Calculated properties

Calculations on the reaction HF(g) → HF(surface, split or whole) on reconstructed alpha-cristobalite SiO2(101) slab with NH2, 1.2 HF per nm² adsorbed (1.63 nm² surface cell) with rev-vdW-DF2//r2SCAN+rVV10 (remark: not checked against measurements; the surface is metastable, as it has a lower form) yield a mean energy change of the reaction on going from zero to this coverage of -1.07 eV and a coverage-averaged reaction energy, 0.6 nm⁻² → this coverage of -1.06 eV.